First-principles data

compound & symmetry & system & method & result & measured \\
\hline
bromellite (beryllia) & - & - & PBEsol & min. optical phonon freq. at Γ (imag. as negative) 323.7 cm⁻¹; average lattice thermal conductivity at room temperature 370.4 W m-1 K-1; κ$_{L}$ perpendicular to c at room temperature 372.1 W m-1 K-1; lattice thermal conductivity κ$_{L}$ along c at room temperature 367.1 W m-1 K-1; orientation-averaged phonon thermal conductivity at room temperature for isotopically pure material 378.3 W m-1 K-1 & thermal conductivity = 2.1 W/(cm K), or 210 W/(m K) (density 2.8 g/cm3), thermal conductivity = 370 W/(m K) (bromellite, in the basal plane), thermal conductivity = 250 W/(m K) (substrate) \\
Mo1 O6 W1 & #160 & at a pressure of 6 GPa & HSE06 & min. optical phonon freq. at Γ (imag. as negative) -90.42 cm⁻¹ & - \\
Cd1 S2 Zn1 & #160 & - & HSE06 & min. optical phonon freq. at Γ (imag. as negative) 37.81 cm⁻¹ & - \\
B1 In2 P3 & #119 & - & PBEsol & min. optical phonon freq. at Γ (imag. as negative) 51.48 cm⁻¹; average lattice thermal conductivity at room temperature 11.43 W m-1 K-1; orientation-averaged phonon thermal conductivity at room temperature for isotopically pure material 11.47 W m-1 K-1 & - \\